{"formula": "LaPtPdIn", "sg": "R3m", "case": "(11-20) surface, 4.6 Å film", "xc": "hybrid DFT (HSE06)", "WF [eV]": 3.77}
{"formula": "(100)-oriented tetragonal TiPtNiZn surface", "sg": "I-4m2, no. 119", "case": "film thickness 7.6 Å", "xc": "DFT (r2SCAN)", "WF [eV]": 4.51}
{"formula": "MnIr₅", "case": "(010) thin film, thickness ~11 Å, Rh replacing the outermost Ir atoms", "xc": "DFT (r2SCAN)", "remark": "doubtful", "WF [eV]": 4.85}
{"formula": "HfZrBi", "sg": "Pnma", "case": "(100) surface, 11.2 Å film", "xc": "HISS+SOC", "WF [eV]": 3.14}